First-principles data

rhombohedral Y$_{4}$PdAu$_{2}$Zn in R$\bar{3}$m, rhombohedral, at the lattice parameters of Y$_{4}$PdCu$_{2}$Zn | MACE-MPA-0 (machine-learned potential) | bulk modulus B 95 GPa